[r2SCAN+rVV10] Cs7Co4Se8 (C2/c): ⟨q_Bader⟩(Cs) = 0.78 e, ⟨q_Bader⟩(Co) = 0.68 e, ⟨q_Bader⟩(Se) = -1.02 e